With GGA-PBEsol, we obtain for AgInAl2Te4 (I-4, tetragonal) an E_f of -0.20 eV atom⁻¹.
With HSE06+D3(BJ), we obtain for C2H2BClF3N (P-1, triclinic) (at 1 GPa) (remark: doubtful) a hole conductivity effective mass (directional harmonic mean) of 4.686 mₑ.
With r2SCAN meta-GGA, we obtain for CaIn3 (Pm-3m) a V/N of 25.8 Å³/atom.
Calculations on MgY2Ag (Amm2, orthorhombic) with PET-OMat-S (machine-learned potential) yield a bulk elastic modulus of 46 GPa.
Calculations on Sb4Te3 (R-3m) with r2SCAN+D4 yield an E_f of -0.08 eV atom⁻¹.
Calculations on Rh2Ga2Sn (P-3m1, trigonal) with HSE06 hybrid DFT yield a DOS near EF (about ±0.2 eV) of 0.346 states/eV per atom, a VRH shear modulus G of 47.73 GPa, a Young's modulus (Voigt–Reuss–Hill average) of 129.5 GPa, a C11 of 225.7 GPa, a C12 of 98.70 GPa and a C13 of 111.7 GPa.
With r2SCAN meta-GGA, we obtain for Ir7Ag (Fm-3m, cubic) a DOS near EF (about ±0.2 eV) of 1.237 states/eV per atom.
Calculations on Mn2Cu3 (I4/mmm, tetragonal) (on the lattice of Mn2Au3) with GGA-PBEsol yield a magnetic moment per atom of 1.65 μB/atom.
Calculations on ScC2 (C2/m) with GGA-PBEsol yield a V/N of 10.9 Å³/atom.
With GGA-PBEsol, we obtain for CoNi2Sn (P4/mmm, tetragonal) (on the lattice of RhNi2Sn) an avg. NN distance rNN of 2.661 angstrom and a mean distance d_avg of the 12 nearest atoms from the Co site of 2.663 angstrom.
Calculations on Mg3VRh4 (R-3m, rhombohedral) with SCAN yield a DOS near EF (about ±0.2 eV) of 0.424 states/eV per atom.
With PET-OMat-S+D3(BJ) (machine-learned potential), we obtain for sodium hexafluorotantalate (Fm-3m, cubic) (+1% biaxial strain in the (111) plane) a V/N of 18.7 Å³/atom.